DFT results

Crystal, Space group, Theory, E_form [eV per atom]
Br3 Cu1 Li2, P-3m1, PET-OMat-S (machine-learned potential), -1.15